substitutional Li on the Cu site in amorphous Cu<sub>50</sub>Zr<sub>50</sub> (mean over sites) was studied in DFT (r2SCAN) (remark: not checked against measurements; a learned potential made the glass; only 1 site gave a value; sites were chosen for an easy hop of the host's atom), where its binding energy to a neighboring Cu vacancy (positive = attractive) equals 0.05 eV.